According to PET-OMat-S (machine-learned potential), As_Si (next to 4 Si) in GeSi2 in P3m1 (1 out of 16) has an energy of substitution of 0.31 eV.
According to r²SCAN+D3(BJ)-ATM, Al substituting for Ge in Ta2W2GeSi7 in Cm (1 in 4) (remark: doubtful: it includes the strain energy of another functional's geometry) has an energy of substitution of -0.07 eV.
According to PBEsol, Y_Ba in ThCr2Si2-type BaPd2As2 (1 out of 5) has an energy of substitution of -0.19 eV.
According to rev-vdW-DF2, Ga_Sn in AgSn2 in Fm-3m (1 out of 16) (remark: doubtful: it includes the strain energy of another functional's geometry) has an energy of substitution of 0.07 eV.
According to PW91, Zn_In in AlIn in R-3m (1 out of 16) (remark: doubtful: it includes the strain energy of another functional's geometry) has an energy of substitution of -0.16 eV.
At the LDA level, Ga_Ge (site 2 of 2) in a sheet of GeAsSe (1 out of 8) (remark: doubtful: it includes the strain energy of another functional's geometry) shows an energy of substitution of 0.35 eV.
According to PBE, Ag_Au in face-centered cubic gold (1 out of 27) has an energy of substitution of -0.19 eV.
According to MACE-MPA-0 (machine-learned potential), Ga_Be in α-quartz beryllium fluoride (1 out of 9) has an energy of substitution of 4.14 eV.
At the r²SCAN+rVV10 level, In_Sn (8-fold site) in Sn2Ge2SeTe3 in Pm (1 out of 8) shows an energy of substitution of 0.27 eV.
According to PBEsol, Bi substituting for Mo in MoVSe4 in P-6m2 (1 in 4) (remark: doubtful: it includes the strain energy of another functional's geometry) has an energy of substitution of 5.05 eV.
At the PBE+D3(BJ) level, Sn substituting for Ga (site 2 of 2) in In2GaSe3 in P1 (1 in 6) shows an energy of substitution of 1.24 eV.
At the r²SCAN level, As_Te (site 4 of 5) in Cd5ZnSeTe5 in P3m1 (1 out of 15) shows an energy of substitution of 1.53 eV.
At the PET-OMAD-S (machine-learned potential) level, Ti_Ta (site 3 of 3) in Ta3WMo3 in R3m (biaxial ε_∥ = -2.25% on (0001), doping level 1/12) shows an energy of substitution of -0.05 eV.
At the SevenNet-0 (machine-learned potential) level, Cl_O (3-fold site) in Zr3TiO8 in Fmm2 (1 out of 16) shows an energy of substitution of 3.35 eV.
At the revPBE level, Hg_Al in Sc3InAlN5 in R3m (1 out of 4) (remark: doubtful: it includes the strain energy of another functional's geometry) shows an energy of substitution of 5.69 eV.
At the PBEsol level, Ga_Si in Mg2TiSiO6 in R3 (1 out of 4) shows an energy of substitution of 4.81 eV.
At the PBE level, Hg_Al in InAlS3 in R32 (1 out of 6) (remark: doubtful: it includes the strain energy of another functional's geometry) shows an energy of substitution of 3.43 eV.
According to r²SCAN, I_Se in HgZnSSe in Pmm2 (1 out of 8) has an energy of substitution of 0.95 eV.
According to PET-OMat-S (machine-learned potential), Pb substituting for In in InP in I-4m2 (under -0.5% of biaxial strain in the (001) plane, 1 in 16) has an energy of substitution of 1.22 eV.
At the PW91 level, Nb_Zr in ZrTi2N3 in P-3m1 (1 out of 4) (remark: doubtful: it includes the strain energy of another functional's geometry) shows an energy of substitution of 1.30 eV.
At the PBE level, Fe_Co in IrCoCu2Al4 in Cmm2 (1 out of 4) shows an energy of substitution of 0.33 eV.
According to PET-OMat-S (machine-learned potential), Sn_Zr in ZrHg3 in Pm-3m (1 out of 8) has an energy of substitution of 0.81 eV.
According to PBEsol, Y_Zr (site 1 of 2) in Zr2GeSiO8 in I-4 (1 out of 4) has an energy of substitution of 2.06 eV.
According to PBE, F_O in antiperovskite Sr3PbO in Pm-3m (1 out of 7) has an energy of substitution of 0.55 eV.